Crystal; Case; Functional; Remark; Result
Si(110) surface covered with adsorbed hydrogen; "reaction SiHCl3(g) + H* → SiHCl2* + HCl(g) (exchange with a surface group; the two bonds swap partners) at a surface Si atom, 1.25 nm² simulation cell"; HSE06-D3(BJ)//r2SCAN+rVV10; not checked against measurements; "activation barrier (from the adsorbed state) 2.43 eV; transition-state energy (relative to the separated reactants) 2.05 eV; reverse barrier (from the adsorbed products) 1.74 eV; overall barrier (largest rise from any state to a later one, desorption included) 2.43 eV"
SiO2(101) surface in the α-cristobalite phase with a silanol number of 4.9 OH/nm² (single silanols); "etch step (*NH)(*O)2SiF + CH3F(g) → (*NH)(*O)SiF2 + *OCH3 (CH3F breaking the Si-O back bond; NH in place of one of the site's O neighbours), lateral cell size: 1.63 nm²"; HSE06-D3(BJ)//r2SCAN+rVV10 with a CCSD(T) cluster correction; r2SCAN+rVV10 missed its lab check on barriers; "activation barrier (from the adsorbed state) 3.62 eV; transition-state energy (relative to the separated reactants) 3.21 eV; reverse barrier 2.15 eV"